Q: What does WC give for a 2D form of ordered ZrS0.25Se1.75 (under an in-plane biaxial strain of -1.5%)?
A: The theoretical band gap is 0.29 eV.